Calculated properties

An O atom (neighbours Ga at 1.85 Å (which has 5 O), Zn at 2.08 Å (4 O), In at 2.16 Å (6 O), In at 2.19 Å (6 O)) in non-crystalline InGaZnO4 formed by cooling at 3 kelvin per picosecond (pristine, quenched model 4, 1 eV broadening, energies calibrated against the measured ZnO peak) was studied in r2SCAN with half a core hole (remark: such values missed their lab check; a learned potential made the glass), where its photon energy at which the O K-edge absorption cross section first reaches 0.25 Mb equals 532.51 eV, its O K-edge XAS centroid (528–548 eV) equals 538.97 eV, its E_peak (O K-edge XAS, peak 1 of 3) equals 535.4 eV, its O K-edge absorption peak energy (2nd of 3 peaks) equals 540.0 eV and its energy position of peak 3 of 3 in the O K-edge absorption spectrum equals 543.4 eV.